First-principles data

Compound  Symmetry  Case  measured  Method  Result
VSe2  P-3m1  +1.5% biaxial strain in the (0001) plane  unstrained VSe2 (CdI2 type, P-3m1): a = 3.348, c = 6.122 Å  PBE+D3(BJ)  unit-cell parameter a 3.342 angstrom; unit cell dimension c 5.913 angstrom; density 6.064 g/cm3; mean nearest-neighbour (NN) spacing 2.478 angstrom; d_min(Se–first shell) 2.478 angstrom; distance from Se to its farthest first-shell neighbor 2.478 angstrom
IrNi3Si2  P-3m1, trigonal  -  -  DFT-PBE  formation energy per atom -0.51 eV/atom